Calculated properties

V6MoFe (space group #65) by r2SCAN => reflectance (450 nm) 55 %, reflectance (550 nm) 58 %, reflectance (633 nm) 62 %, reflectance (650 nm) 62 %
MnTiF6 (space group #148) by HSE06 => calculated least direct gap 3.94 eV
CsSb2F7 (space group #15) by r2SCAN => calculated least direct gap with spin-orbit coupling 5.02 eV
CaLaMg2In2 (space group #164) by r2SCAN => colour CIELAB (L*) 78, colour CIELAB (a*) -3, colour CIELAB (b*) 4, colour CIELAB (C*) 5